Simulation summary

Within PBEsol ΔSCF on r²SCAN+rVV10 geometries, a C atom (bonded to H and 2 C, and to Si of the surface; one of 2 alike) of intact adsorbed benzotriazole on bare Si(100) p(2×2) surface with tilted dimers (coverage 0.85 per nm²) (remark: its lab check passed, but had no case like this) is found to have a C 1s binding energy (referenced to the vacuum level of the adsorbate-free surface, calibrated to one measured line) of 289.93 eV. Within r²SCAN-D4//ωB97X-D3(BJ), the gas-phase ion-pair dissociation e⁻ + ReOCl₃ → ReOCl₂⁺ + Cl⁻ + e⁻ (remark: not checked against measurements; a ground state's spin is unsure) is found to have a minimum energy thermochemically required for the reaction at 0 K of 8.60 eV. Within rev-vdW-DF2, the elementary step CH₃CH₂I* → CH₂CH₂I* + H* on EtCp-covered Ru(0001) (1.9 EtCp nm⁻²) (1.59 nm² cell) (remark: this method missed its lab check on clean surfaces' barriers; the saddle is mainly another motion than the bond's breaking; a reactant or product has no intact minimum; the clean surface's cell may differ in width; the clean surface's value is doubtful; further bonds break past the saddle) is found to have an ETS(covered) − ETS(clean), both relative to the gas phase of 0.17 eV. Within DFT-PBEsol, wurtzite AlN co-doped with Be (4.17% of cation sites) and Ge (4.17% of cation sites) (stress-free, one quasi-random Al44Be2Ge2N48 cell, single domain) (remark: not checked against measurements) is found to have an elastic constant C11 of 376 GPa, an elastic constant C12 of 134 GPa, an elastic constant C13 of 105 GPa, an elastic constant C33 of 355 GPa and an elastic constant C44 of 110 GPa. Within r²SCAN+rVV10, a lone Ir adatom at a step of Rh(100) whose edge runs along a close-packed row (remark: the program warned about an electronic state; the slab's magnetism may be an artefact) is found to have a ΔE(terrace → step foot) of -0.423 eV. Within r²SCAN+rVV10//rev-vdW-DF2, the reaction Mo(CH2CHCH2)Cp(CO)2* + H* → MoCp(CO)2* + CH3CHCH2* on Mo(321) (remark: this method puts whole depositions too far uphill) is found to have a reaction energy E_rxn, non-interacting separate adsorbates of -0.33 eV. Within transition-state theory on optB88-vdW//r²SCAN+rVV10 (no better than guessing on published processes), the initial uptake of tricarbonyl(1,3-cyclohexadiene)ruthenium after the inhibitor butylphosphonic acid (100 Pa; a layer with a one-molecule gap in each cell wherever it stays) on bare Ru(0001) vs. a-SiO₂ (4.1 OH/nm²) (precursor at 10 Pa) (remark: r2SCAN+rVV10 missed its lab check on sticking probabilities; first steps on ideal surfaces, not a film's selectivity; one patch of a glass that a learned potential made; the slab has a lower form; this approach missed its lab check on selectivity; uptake on Ru(0001) is rough) is found to have a log10 of the uptake rate ratio of Ru(0001) to SiO₂ at 150 °C of -21.4 and a log10 of the uptake rate ratio of Ru(0001) to SiO₂ at 250 °C of -18.1. A Ga atom (with a share of the trapped electrons; neighbours O at 1.89, 1.90 and 1.91 Å; nearest metal Ga at 2.37 Å; 2.28 Å from the defect) at interstitial H (charge -1; as a hydroxyl; nearest metals Ga at 2.3 Å, Ga at 2.6 Å, In at 2.9 Å, Ga at 2.9 Å and Zn at 3.0 Å) in amorphous InGaZnO₄ quenched at 270 K/ps was studied in DFT-r2SCAN (remark: such values missed their lab check; a learned potential made the glass; metals trap two of the electrons, and in HSE06 such forms are almost never as stable as charge +1; includes a lasting rearrangement of the glass), where its C_Q(⁷¹Ga) equals -17.6 MHz and its asymmetry parameter of the nuclear quadrupole interaction equals 0.29. A gallium dopant on a silicon site in quartz (silica) (space group P3₂21) (in its lowest form at each charge) was studied in DFT-HSE06 (remark: the supercell may bias an open shell's anisotropy; not checked against measurements), where its ΔEf (q = 0) at a hydrostatic volume change ΔV/V0 = -1.5% equals 30 meV, its ΔEf (q = 0) at a hydrostatic volume change ΔV/V0 = +1.5% equals -28 meV, its strain-induced shift in formation energy under -2% in-plane biaxial strain on (001), charge state q = 0 equals 89 meV, its strain-induced shift in formation energy under +2% in-plane biaxial strain on (001), charge state q = 0 equals -88 meV, its strain-induced shift in formation energy for the lowest-energy defect orientation, uniaxial stress along [100], -1% strain, q = 0 equals 4 meV and its strain-induced shift in formation energy for the lowest-energy defect orientation, uniaxial stress along [100], +1% strain, q = 0 equals -32 meV. A C atom (bonded to H, 2 C and Co; one of 5 alike) of intact adsorbed CoCp(CO)2 on clean Si-Co-Si trilayer-terminated CoSi₂(111) (coverage 0.91 per nm²) was studied in r²SCAN ΔSCF on r²SCAN+rVV10 geometries (remark: its lab check passed, but had no case like this; partly dissociated, with a bond stretched by over 18%), where its binding energy of the C 1s photoemission line (zero at the Fermi level, calibrated using one measured line) equals 284.64 eV. one NH3 molecule on free-standing monolayer h-BN with a ten-atom hole (two fused rings) whose 8 rim atoms each carry one H (the relaxed defect's two sides differ, and one is called the upper) was studied in r²SCAN+rVV10 (remark: r2SCAN+rVV10 missed its lab check on the few such cases measured; a lower path may be missing; only a gas that has settled in a well meets a barrier), where its potential energy at the permeation saddle point relative to infinite gas–sheet separation equals -0.060 eV. A Si atom (bonded to 4 F, and to O of the surface) of intact adsorbed SiF4 on MgO(100) (clean surface) (coverage 0.71 per nm²) was studied in PBEsol ΔSCF on r²SCAN+rVV10 geometries (remark: not checked against measurements), where its Si 2p3/2 core-level shift with respect to Si bound to 4 F atoms in gaseous SiF₄ equals -3.05 eV. Within PBE0-D3(BJ)//ωB97X-D3(BJ), the ionizing collision of an electron with a free RuI₂(CO)₄ molecule producing RuI(CO)₄ + I⁺ + 2e (remark: not checked against measurements; includes a large, rough spin-orbit shift) is found to have a minimum energy thermochemically required for the reaction at 0 K of 12.51 eV. Within RPBE on rescaled rev-vdW-DF2 geometries, the δ-Ni₂Si(100) slab in which one Si atom 0.6 Å below the Ni-terminated surface is replaced by Ga (axes b < a < c) (remark: the same calculation in rev-vdW-DF2 missed its lab check on pure metals) is found to have an impurity segregation energy, E(this site) − E(same site type 3.5 Å deep) of -0.14 eV. Within rev-vdW-DF2, the reaction Ni(iPr-dad)2* → Ni(CH3CH(CH3)NCHCHNC(CH3)CH3)(iPr-dad)* + H* on Ni/Si-terminated NiSi(111) precovered with 13.0 Si per nm² (1.54 nm² cell, iPr-dad: 1,4-diisopropyl-1,4-diazabutadiene) (remark: this method missed its lab check on clean surfaces' barriers; the search may have missed a lower arrangement of the layer; it binds differently on the clean surface; the clean surface's cell may differ in width) is found to have an ETS(covered) − ETS(clean), both relative to the gas phase of 0.69 eV. a single Cu atom adsorbed on a pseudomorphic Ni bilayer on Co(0001) was studied in RPBE (remark: the same calculation in r2SCAN+rVV10 missed its lab check on metal adatoms; the added element's arrangement is assumed), where its adatom adsorption energy, E_ads = E(slab+atom) − E(slab) − E(atom) equals -2.542 eV. Within r²SCAN with HSE06 band edges, an iron dopant on an aluminum site in GaAl₇N₈ (gallium aluminum nitride) (space group Cm) (an ordered alloy, on the 2a site with 4 N neighbours at a mean 1.90 Å, in the growth that favours it most, with chemical potentials relative to the elements of -0.09 eV for Fe and -2.23 eV for Al) (remark: the defect may not keep this charge in a larger cell; an unsure finite-size correction; not checked against measurements) is found to have an E_form at the VBM (q = +3) of 0.47 eV. Within HSE06 on r²SCAN geometries, a Zn atom (bonded to 4 O; 3.79 Å from the defect) at an O vacancy holding two H (charge +2; as one H on metal and a hydroxyl; the missing O was bonded to 3 In and 1 Ga; nearest metals Ga at 1.8 Å, In at 2.3 Å, In at 2.5 Å, In at 2.5 Å and Ga at 3.6 Å) in a-InGaZnO (In:Ga:Zn = 2:1:2) (remark: such values missed their lab check; a learned potential made the glass) is found to have a ⁶⁷Zn quadrupolar coupling constant C_Q of 9.0 MHz. Within optB88-vdW//rev-vdW-DF2, CH₂CNCH* on Ir(111) (remark: the same calculation in rev-vdW-DF2 missed its lab check) is found to have a formation energy E_f with respect to gaseous CH₄, NH₃ and H₂ of 3.54 eV. Within r²SCAN+rVV10, polar orthorhombic (Pca21) ZrO₂ with Si on 6.25% of the cation sites ((001) film at -1% biaxial strain, one quasi-random Zr30Si2O64 cell, single domain, axis 1 the long one and 3 along the polarization as counted from fluorite) (remark: not checked against measurements) is found to have an e33 of -1.37 C m⁻², an e31 of -1.36 C m⁻², an e32 of -1.73 C m⁻², an e15 of -0.23 C m⁻² and an e24 of 0.95 C m⁻². Within ωB97M-V//ωB97X-D3(BJ), the gas-phase dissociative electron attachment e⁻ + SiH3(dmp) → SiH3⁻ + dmp (dmp: 3-dimethylaminopropyl) (remark: not checked against measurements) is found to have a minimum energy thermochemically required for the reaction at 0 K of 2.28 eV. the C interstitial at SiO₂/4H-SiC interfaces on the two polar faces (2.4 Å into the 4H-SiC from interface 2, the C face, (000-1), of 4H-SiC against SiO2, bonded to 2 C at charge +2, bonded to 2 C + 2 Si at charge -2) was studied in DFT-HSE06 (remark: one site in one model), where its integrated spin density in charge state 0 equals 0.00 μB, its length of the shortest bond formed by the C atom, with C, in the 0 charge state equals 1.382 Å and its net atomic charge on the C atom from IAO population analysis, charge state 0 equals -0.29 e. An O atom (neighbours Ga at 1.80 Å (which has 4 O), In at 2.16 Å (6 O), In at 2.18 Å (5 O); 2.98 Å from the defect) at an O vacancy (charge +2; the missing O was bonded to 2 In and 1 Ga; nearest metals In at 2.5 Å, In at 2.6 Å, Ga at 2.9 Å, Ga at 3.1 Å and In at 3.5 Å) in amorphous In-Ga oxide (In:Ga = 3:1) was studied in LAK with a full core hole on r²SCAN geometries (remark: such values missed their lab check; a learned potential made the glass), where its O K-edge XAS onset shift vs. the same atom in the defect-free structure equals -0.28 eV and its defect-induced shift of the same atom's O K-edge absorption centroid equals 0.06 eV. Off-center N on Al's site in HfAl (space group Cmcm) was studied in DFT-PBEsol (remark: not checked against measurements), where its relative formation energy of N (most stable site = 0) under extreme Hf-rich conditions, at which a native defect forms at no energy cost equals 1.39 eV, its relative formation energy of N (most stable site = 0) under extreme Al-rich conditions, at which a native defect forms at no energy cost equals 2.55 eV and its E_f − E_f,min for N sites at mid-range chemical potentials equals 1.97 eV. Within RPBE, oxygen vacancy (V_O) close to the interface between amorphous Al₂O₃ and amorphous In₃GaZn₂O₈ (2.4 Å into the amorphous In3GaZn2O8 from interface 2, total charge 0, reaction: the O vacancy + H2 → 2 H on its cations) (remark: one path at one site in one model; not checked against measurements) is found to have an Ea (forward) of 1.35 eV, an Ea,rev of 0.47 eV and a reaction energy of 0.89 eV. a single gas-phase pair of neutral O atoms (lowest electronic state found, head-on collision, by centre-of-mass energy) was studied in scalar-relativistic CCSD(T) (remark: not checked against measurements), where its minimum interatomic separation R_min in a collision at 1 eV equals 0.932 Å, its minimum interatomic separation R_min in a collision at 3 eV equals 0.903 Å, its minimum interatomic separation R_min in a collision at 10 eV equals 0.832 Å, its minimum interatomic separation R_min in a collision at 1000 eV equals 0.2492 Å and its minimum interatomic separation R_min in a collision at 3000 eV equals 0.1376 Å. Within ωB97M-V//ωB97X-D3(BJ), gaseous SnCl2(OH2) (name: aquadichlorotin) is found to have a Sn 5p character of the excess-electron orbital in the fragmented anion of 88 %, a Cl 3p character of the excess-electron orbital in the fragmented anion of 9 % and an RMS radius of the excess-electron orbital in the fragmented anion of 2.0 Å. the reaction of the F⁻ anion with Si(OH)₃–NHCH₃ (model compound for SiCN) that cleaves the Si–N linkage in water (3 further explicit waters, etchant at 1 mol/L, associative path) was studied in ωB97M-V/C-PCM//B3LYP-D4 (remark: this method missed its lab check; the change with temperature is unreliable; ωB97M-V's Si-N barriers are far below those from measured etch rates), where its common logarithm of the transition-state theory (TST) rate per bond per second in 1 molar etchant at 80 °C equals 4.8. Within PBEsol on r²SCAN geometries, an extra Na atom in amorphous SiO2 with one OH group to six Si (charge +1, Fermi level at mid-gap, mean over cells' lowest sites) (remark: not checked against measurements; the glass is a bond-switching model) is found to have a dissolution energy relative to bulk Na of -1.99 eV and a solution energy referenced to the isolated Na atom of -3.15 eV. Within r²SCAN+rVV10, 7-layer MoSe₂ with AbA BcB CaC AbA BcB CaC AbA stacking (sites lettered from the bottom, anions in capitals) (remark: not checked against measurements) is found to have a valence-band maximum (VBM) at Γ vs. vacuum above the slab of -5.302 eV, a share of the VBM partial charge density in layer 1 from the bottom of 0.00 %, a share of the VBM partial charge density in layer 2 from the bottom of 0.00 %, a share of the VBM partial charge density in layer 3 from the bottom of 1 %, a share of the VBM partial charge density in layer 4 from the bottom of 8 % and a share of the VBM partial charge density in layer 5 from the bottom of 29 %. gaseous GeClBr⁻ (doublet, anion of: bromochlorogermylene) was studied in ωB97X-D3(BJ), where its ZPVE equals 0.040 eV. A neutral Be atom on Al's site in clean (101̄0) face of AlN (1.23 nm² cell) was studied in HSE06-D3(BJ)//r²SCAN+rVV10 (remark: r2SCAN+rVV10 missed its lab check; a carrier lies partly on the slab's underside; may include the trapping of the dopant's carrier), where its segregation energy from the sixth atomic layer to the top atomic layer, negative if favourable equals -2.66 eV and its 6th-to-3rd-layer segregation energy, negative when segregation is favoured equals -1.03 eV.